[DFT (PBE)] SnGeSe2, free-standing 2D crystal, +3.2% in-plane uniaxial strain perpendicular to the shortest lattice vector (remark: without LO-TO splitting): highest optical phonon frequency at Γ = 217 1/cm
[DFT (PBE)] TaVN2 (Pmm2), uniaxial strain ε = -1% along [100] (remark: without LO-TO splitting): highest optical phonon frequency at Γ = 630 1/cm